ordered Mg0.75Cd0.25Te [P-43m, no. 215], Nb replacing Cd, an ordered alloy
functional: DD-RSH-CAM
Nb–Te nearest-neighbour bond length for charge -1: 2.85 Å
displacement of Nb from the lattice site in charge state -1: 0.01 Å